First-principles data

Compound  Symmetry  System  Method  Remark  Result  experiment
CrNaSe₂  R3m  Cl replacing Se (site 2 of 2), 1-in-14 replacement  DFT (r2SCAN)  -  calculated largest spacing between adjacent energy levels near the Fermi level 0.939 eV; calculated E_LUMO − E_HOMO 0.000 eV  -
anatase TiO2  I41/amd  Ru substituting for Ti, 1 in 10  B3LYP  doubtful  calculated largest spacing between adjacent energy levels near the Fermi level 2.350 eV  undoped TiO2 (anatase, I41/amd): band gap 3.2 eV
Ag3In2GaSe6  C2  neutral In-on-Ag antisite (site 1 of 4), 24-atom cell  M05-2X  -  calculated largest spacing between adjacent energy levels near the Fermi level 2.750 eV; calculated E_LUMO − E_HOMO 2.750 eV  -
Ag₃K₃Sb₂  R3̄m  neutral interstitial K, 32-site supercell  HLE17  -  calculated largest spacing between adjacent energy levels near the Fermi level 1.744 eV; calculated E_LUMO − E_HOMO 0.000 eV  -
K3YB2O6  Pnnm  S substituting for O (site 2 of 2), 1 in 24  DD-RSH-CAM  -  calculated largest spacing between adjacent energy levels near the Fermi level 6.568 eV; calculated E_LUMO − E_HOMO 6.568 eV  -
Pb₅SSe₂Te₂  Immm  -  hybrid DFT (HSE06)  -  calculated largest spacing between adjacent energy levels near the Fermi level 0.736 eV; calculated E_LUMO − E_HOMO 0.736 eV  -
Pd2AgS3  P-3m1  -  hybrid DFT (HSE06)  -  calculated largest spacing between adjacent energy levels near the Fermi level 0.539 eV; calculated E_LUMO − E_HOMO 0.539 eV  -
Cd₂BaCs₂Se₄  C2/m  -  evGW0@r²SCAN  -  calculated largest spacing between adjacent energy levels near the Fermi level 2.855 eV; calculated E_LUMO − E_HOMO 2.855 eV  -